r2SCAN+rVV10 shifted to the HSE06 gap predicts that RbAuPSeS2 in C2/m has a refractive index in the long-wavelength limit of 2.36, an optical permittivity ε_opt of 5.57, an index of refraction at 589 nm of 2.52, a Δn(λ → ∞) of 0.103, a birefringence Δn at 589 nm of 0.084 and a lowest photon energy with direct absorption coefficient α_dir ≥ 1 μm⁻¹ of 2.57 eV.
r2SCAN shifted to the HSE06 gap gives Cs3HgF6 in P21/c, no. 14 a refractive index in the long-wavelength limit of 1.64, an optical permittivity ε_opt of 2.69, an index of refraction at 589 nm of 1.84, a Δn(λ → ∞) of 0.064, a birefringence Δn at 589 nm of 0.079 and a lowest photon energy with direct absorption coefficient α_dir ≥ 1 μm⁻¹ of 1.53 eV.
r2SCAN shifted to the HSE06 gap predicts that ScPuO3 in Pnma, no. 62 has a refractive index in the long-wavelength limit of 2.12, an optical permittivity ε_opt of 4.49, an index of refraction at 589 nm of 2.18, a Δn(λ → ∞) of 0.033, a birefringence Δn at 589 nm of 0.046 and a constringence of 19.
r2SCAN shifted to the HSE06 gap gives Sr2ZnO3 in Immm, no. 71 a refractive index in the long-wavelength limit of 1.94, an optical permittivity ε_opt of 3.78, an index of refraction at 589 nm of 2.00, a Δn(λ → ∞) of 0.087, a birefringence Δn at 589 nm of 0.112 and a lowest photon energy with direct absorption coefficient α_dir ≥ 1 μm⁻¹ of 3.55 eV.
r2SCAN+rVV10 shifted to the HSE06 gap predicts that C2H20CdN6O12S2 in P-1, no. 2 has a refractive index in the long-wavelength limit of 1.59, an optical permittivity ε_opt of 2.51, an index of refraction at 589 nm of 1.60, a Δn(λ → ∞) of 0.095, a birefringence Δn at 589 nm of 0.100 and a constringence of 65.
r2SCAN+U+rVV10 shifted to the HSE06 gap gives CsZnTiCl6 in C2 a refractive index in the long-wavelength limit of 1.72, an optical permittivity ε_opt of 2.96, an index of refraction at 589 nm of 1.75, a Δn(λ → ∞) of 0.018, a birefringence Δn at 589 nm of 0.025 and a constringence of 27.
r2SCAN shifted to the HSE06 gap predicts that NaBeAs in P63/mmc, no. 194 has a refractive index in the long-wavelength limit of 2.67, an optical permittivity ε_opt of 7.14, an index of refraction at 589 nm of 3.11, a Δn(λ → ∞) of 0.307, a birefringence Δn at 589 nm of 0.381 and a lowest photon energy with direct absorption coefficient α_dir ≥ 1 μm⁻¹ of 2.57 eV.
r2SCAN+rVV10 shifted to the HSE06 gap gives Na2BiInTe4 in P2/m, no. 10 a refractive index in the long-wavelength limit of 3.37, an optical permittivity ε_opt of 11.3, an index of refraction at 589 nm of 3.83, a Δn(λ → ∞) of 0.387, a birefringence Δn at 589 nm of 0.680 and a lowest photon energy with direct absorption coefficient α_dir ≥ 1 μm⁻¹ of 1.56 eV.